When the initial uptake of MoCl5 after the inhibitor acetylacetone (enol) (100 Pa; a full layer wherever it stays) on amorphous Si3N4 with 4.3 NH2 and 4.3 NH per nm² versus amorphous SiO2 with 4.1 OH per nm² (precursor at 10 Pa) is calculated with transition-state theory on HSE06-D3(BJ)//r²SCAN+rVV10 (no better than guessing on published processes) (remark: r2SCAN+rVV10 missed its lab check on sticking probabilities; first steps on ideal surfaces, not a film's selectivity; one patch of a glass that a learned potential made; the slab has a lower form; this approach missed its lab check on selectivity; uptake on Si3N4 may be too high; uptake on SiO2 may be too low), the log10 of the Si3N4/SiO2 uptake rate ratio at 250 °C is 0.3 and the log10 of the Si3N4/SiO2 uptake rate ratio at 400 °C is 1.1.